DFT results

trigonal Cd<sub>4</sub>SSe<sub>2</sub>Te in No. 156 was studied in GGA-PBE, where its formation energy equals -0.57 eV/atom.